Q: What does SevenNet-0 (machine-learned potential) give for Co3In2Bi2 (space group C2/m)?
A: The bulk modulus B_0 is 95 GPa.